Ge6SeSn2Te7 in P1, no. 1 by DFT (PBEsol) => lattice constant a 4.200 Å, lattice constant b 7.456 Å, lattice constant c 13.96 Å
CdHgTe2 in Pm, no. 6, aluminum substituting for mercury (site 1 of 3), 1/6 substitution by r2SCAN meta-GGA => lattice constant a 8.038 Å, lattice constant b 4.669 Å, lattice constant c 11.30 Å, mean distance from the doped site to its 4 nearest neighbours 2.688 Å, change in volume per atom -0.084 %